First-principles data

| Compound | Symmetry | System | Method | Remark | Result |
|---|---|---|---|---|---|
| VRh3 | Pm-3m | +1.5% uniaxial strain along [111], other dimensions held | r2SCAN | - | lowest ω_opt(Γ) (< 0 if imaginary) 98.60 cm^-1 |
| YLa3TeSe3At4 | No. 8 | - | DD-r²SCANH+SOC | - | computed band gap Eg 2.76 eV |
| GaInTe3 | No. 36 | - | MACE-MPA-0+D3(BJ) (machine-learned potential) | - | atomic volume 30.9 Å³/atom |
| TiBaAs2 | No. 194 | - | HSE06 | without LO-TO splitting | highest-frequency Γ mode without LO–TO splitting 271 cm^-1 |
| Ti2CSi MAX phase | - | +1.5% (0001) biaxial strain | SCAN | doubtful | electronic DOS in a window of about ±0.2 eV centered on the Fermi energy 0.378 states/eV per atom |
| rubidium tetrachlorozincate | No. 139 | - | LDA | - | computed band gap Eg 3.20 eV |
| Lu2MgSiO6 | No. 148 | - | r2SCAN | - | density 8.209 g/cm^3; average nearest-neighbour interatomic distance 1.889 Å; cell parameter a 5.282 Å; lattice parameter c 12.52 Å; avg. NN distance at the Lu site (3 neighbors) 2.184 Å |
| SrFI | P4/nmm | - | evGW0@r²SCAN | - | computed band gap Eg 7.08 eV |